Computed values

| Formula | Case | Method | ¹⁴N HFC principal value Aii (lowest in magnitude) [MHz] | ¹⁴N principal hyperfine coupling constant (middle by magnitude) [MHz] | Largest-magnitude principal value of the ¹⁴N hyperfine tensor [MHz] | Core-polarization correction to the ¹⁴N Fermi-contact hyperfine coupling [MHz] |
|---|---|---|---|---|---|---|
| β-Si3N4 | O-P pair (O_i–P_Si), charge 0, spin 1/2, about Cs symmetry, nucleus: N with 3 Si at 1.74 to 1.75 Å, 2.8 Å from the atom with the most spin, mean of 2 alike | HSE06 hybrid DFT | 2.18 | 2.18 | 13.2 | -3.48 |
| hexagonal GaN | N-Al pair (N_i–Al_Ga), charge 0, spin 1/2, about C1 symmetry, nucleus: N with 1 N at 1.36 Å, 2 Ga at 1.89 to 1.95 Å and 1 Al at 2.15 Å, part of the defect, 1.36 Å from the atom with the most spin | HSE06 hybrid DFT | -7.86 | -8.74 | 36.0 | -14.0 |